Q: What does HISS give for a S-for-O substitution (S_O) in HfZrO₄ (HZO) (space group Pc) (on the O site with 2 Hf + 1 Zr neighbours at a mean 2.11 Å, net spin 1 μB at charge +3 and 0 μB at charge +2, in a metastable form at charge +2) (remark: one charge is never the lowest (negative U); the host also self-traps holes; such values missed their lab check)?
A: The optical ionization energy (vertical) for hole detrapping from charge +3 is 3.13 eV.

Task: estimate the DFT-HSE06 result for an Ir-for-In substitution (Ir_In) in c-indium oxide (on the In site with 6 O neighbours at a mean 2.18 Å, net spin 1 μB at charge +1 and 0 μB at charge 0) (remark: such energies were too low in their lab check).
Answer: vertical optical transition energy for electron ionization at q = 0 1.17 eV